formula	space group	system	experiment	theory	result
Al1 In1 N4 Sc2	Pmm2, #25	at a (001) biaxial strain of -1.6%, indices referred to the ordered structure's axes	-	PBEsol	unit cell dimension a 3.088 Å; lattice constant b 4.400 Å; cell parameter along the c axis 6.281 Å
ordered Rb2S0.5Te0.5	R-3m, #166	-	-	r2SCAN	unit cell dimension a 5.778 Å; cell parameter along the c axis 28.30 Å
trilead tetraoxide (Pb3O4)	P4_2/mbc, #135	-	a = 8.8, c = 6.56 Å (minium)	PBEsol	unit cell dimension a 8.824 Å; cell parameter along the c axis 6.659 Å
Pb3 S2 Se1	P-1, #2	-	-	r2SCAN	unit cell dimension a 4.273 Å; lattice constant b 8.545 Å; cell parameter along the c axis 9.554 Å